- SnO, sheet, +3% uniaxial strain along a shortest lattice vector: LDA (VWN) hole effective mass mh* harmonically averaged over directions 2.992 mₑ
- SnCdGe2O4 (No. 8): rev-vdW-DF2 (remark: doubtful) hole effective mass mh* harmonically averaged over directions 1.327 mₑ
- GaAuCl4 (No. 12): PBEsol+D3 hole effective mass mh* harmonically averaged over directions 1.735 mₑ
- Ba2NF (No. 164), ε_biax = +3% in the (0001) plane: PBEsol hole effective mass mh* harmonically averaged over directions 2.243 mₑ, average in-plane stress (σxx + σyy)/2 (tensile > 0) 3.499 GPa